beta-Ga2O3 (C2/m), Be on Ga's site next to interstitial H, charge +1, spin 1/2, on the Ga site with 4 O at a mean 1.84 Å, about C1 symmetry, nucleus: Be with 4 O at 1.58 to 1.79 Å, part of the defect, 1.73 Å from the atom with the most spin by DD-PBE0 on HSE06 geometries → ⁹Be isotropic hyperfine interaction constant a 2.83 MHz, ⁹Be anisotropic hyperfine parameter b (A∥ = a + 2b) -1.22 MHz, ⁹Be quadrupole coupling constant -0.87 MHz, atomic spin population (Voronoi partitioning) -0.006 electrons